Within a learned potential, at 300 K with vibrations, on a structure that the potential relaxed and DFT didn't, hexagonal Os3Zr5H (P6_3/mcm) is found to have a V(300 K) from an ML potential including phonons of 17.09 Å3/atom.

Within r2SCAN meta-GGA, orthorhombic ordered Ba0.5Sr0.5 (Cmmm) is found to have a density of 3.11 g/cm³ and a cohesive energy per atom of 1.91 eV per atom.

Within r²SCAN+rVV10, K2Al2As2O7 (P-3m1) is found to have a density of 3.15 g/cm³, an energy relative to competing phases of -15 meV per atom and a cohesive energy per atom of 5.08 eV per atom.

Within r²SCAN, an upper bound, monoclinic MoNaO3F (P2_1/m) is found to have a polar well depth of 0.0 meV per atom and a polarisation reversal barrier of 0.0 meV per atom.

Experimentally, AlCl3 (C2/m) has a refractive index of 1.56 (at 589 nm). monoclinic AlCl3 (C2/m) was studied in r²SCAN, of the electrons alone, where its linear birefringence equals 0.098 and its index of refraction equals 1.728.

monoclinic LiBH4 (Cc) was studied in HSE06 hybrid DFT, where its theoretical minimum direct band gap equals 8.37 eV.

tetragonal PbAuCa2 (P4/mmm) was studied in r2SCAN meta-GGA, where its phonon-limited electrical resistivity at room temperature in the lowest-resistivity direction equals 12.06 μΩ-cm.

orthorhombic IrSiAs (Pmn2_1) was studied in HSE06 hybrid DFT, where its theoretical E_g equals 0.32 eV.

hexagonal SrLiAs (P-6m2) (temperature: 300, grain: 50) was studied in Boltzmann equation in PET-MAD, on a structure that the potential relaxed and DFT didn't, where its isotropic average of the lattice thermal conductivity κ_l at room temperature from MLP-based BTE calculations equals 3.95 W/m·K, its largest principal value of the lattice thermal conductivity tensor at room temperature (machine learning interatomic potential, phonon BTE) equals 4.39 W/m·K, its lattice thermal conductivity along the least conductive direction at room temperature (BTE, machine-learned potential) equals 3.73 W/m·K, its κ_L anisotropy (max/min) at room temperature from the phonon BTE with an ML potential equals 1.18, its mean phonon thermal conductivity κ_ph at room temperature for isotopically pure material (Boltzmann transport, machine-learned force field) equals 3.98 W/m·K and its mode-averaged relative phonon linewidth ⟨Γ/ω⟩ (MLFF + BTE, 300 K) equals 1.4 %.

Within r2SCAN meta-GGA, Li2Pb2Te3 (P-3m1) is found to have a clamped-ion dielectric permittivity ε(∞) of 11.53, a min ω_opt(Γ) of 37 cm^-1, a maximum zone-center phonon frequency with LO-TO splitting of 372 cm^-1 and an average frequency of the IR-active modes of 41 cm^-1.

As measured, VKO3 (Pbcm) has a density of 2.9 g/cm³ (orthorhombic, directly measured). orthorhombic VKO3 (Pbcm) was studied in r2SCAN meta-GGA, where its density equals 2.93 g/cm³, its energy relative to competing phases equals -19 meV per atom and its cohesive energy per atom equals 5.35 eV per atom.

Within r2SCAN meta-GGA, tetragonal Cu2ScSi2 (I4/mmm) is found to have a heat of formation of -0.53 eV per atom.

Within r²SCAN+rVV10, averaged at 300 K, NaZn2GaTe4 (I-42m) is found to have a direction-averaged hole mass of 0.69 m_e.

monoclinic TaAcO4 (C2/c) was studied in HSE06 hybrid DFT, where its theoretical E_g equals 5.89 eV.

orthorhombic InCdMgY (Pmmm) was studied in r²SCAN, harmonic, where its minimum optical phonon frequency at q = 0 (r2SCAN, imaginary given as negative) equals 69 cm^-1, its ω_max(Γ) (r2SCAN, no LO-TO splitting) equals 213 cm^-1, its lowest phonon frequency at cell-doubling wave vectors from r2SCAN (negative values denote imaginary modes) equals -25 cm^-1, its phonon ω_min (r2SCAN, negative if imaginary, else 0) equals -25 cm^-1 and its highest lattice vibrational frequency from the r2SCAN meta-GGA equals 221 cm^-1.

Within phonons alone in r²SCAN, at 300 K, hexagonal BiPt2Sb (P-6m2) is found to have a r2SCAN electron mean free path at room temperature of 6.6 nm.